{"compound": "amorphous Ga-Zn oxide (Ga:Zn = 5:1)", "system": "O atom (bonded to 3 Ga at 1.83 to 1.88 Å), defect-free, quenched sample 5", "method": "r²SCAN with semicore states", "remark": "such values missed their lab check; a learned potential made the glass", "C_Q (e²qQ/h) of ¹⁷O [MHz]": 5.93}
{"compound": "amorphous 5:1:6 indium-gallium-zinc oxide", "system": "O atom (bonded to 2 In and 1 Zn; to 2 In and 2 Zn without the defect; 2.73 Å from the defect) at an O vacancy holding one H (charge +1; as H on metal; the missing O was bonded to 3 In and 1 Zn; nearest metals Zn at 2.0 Å, In at 2.3 Å, In at 2.4 Å, In at 2.8 Å and In at 2.8 Å)", "method": "HSE06 on r²SCAN geometries", "remark": "such values missed their lab check; a learned potential made the glass", "C_Q (e²qQ/h) of ¹⁷O [MHz]": 5.22}
{"compound": "amorphous 3:2:1 indium-gallium-zinc oxide", "system": "O atom (bonded to 3 In and 1 Ga; 3.37 Å from the defect) at interstitial H (charge -1; as a hydroxyl; nearest metals In at 2.6 Å, In at 2.6 Å, Ga at 2.7 Å, In at 2.7 Å and Ga at 3.0 Å)", "method": "HSE06 on r²SCAN geometries", "remark": "such values missed their lab check; a learned potential made the glass; it may ionize in a larger cell; metals trap two of the electrons, and in HSE06 such forms are almost never as stable as charge +1", "C_Q (e²qQ/h) of ¹⁷O [MHz]": -1.27}
{"compound": "indium gallium oxide (amorphous, 1 In per 1 Ga)", "system": "O atom (bonded to 2 In and 1 Ga; 2.68 Å from the defect) at an O vacancy holding one H (charge -1; as H on metal; the missing O was bonded to 1 In and 2 Ga; nearest metals Ga at 1.7 Å, In at 2.0 Å, Ga at 3.0 Å, Ga at 3.5 Å and Ga at 3.5 Å)", "method": "LAK on r²SCAN geometries", "remark": "such values missed their lab check; a learned potential made the glass; it may ionize in a larger cell; metals trap two of the electrons, and in HSE06 such forms are almost never as stable as charge +1; includes a lasting rearrangement of the glass", "C_Q (e²qQ/h) of ¹⁷O [MHz]": 4.38}